crystal, space group, system, theory, magnetization M [μB/atom]
Ru2RhCo, P2/m, on the lattice of Ru2RhPt, DFT (PBEsol), 0.25